Ru(0001) (bare) versus SiOCH, represented by methylated amorphous SiO2 with 2.8 Si–CH3 and 1.4 OH per nm², initial uptake of RuO4 after the inhibitor C6H6 (100 Pa; a full layer wherever it stays), p_precursor = 10 Pa by transition-state theory on optB88-vdW//r2SCAN+rVV10 (no better than guessing on published processes) (remark: r2SCAN+rVV10 missed its lab check on sticking probabilities; first steps on ideal surfaces, not a film's selectivity; one patch of a glass that a learned potential made; the slab may have a lower form; this approach missed its lab check on selectivity; uptake on Ru(0001) may be too high; uptake on SiOCH may be too low) => log10[uptake rate on Ru(0001) / uptake rate on SiOCH] at 150 °C 12.0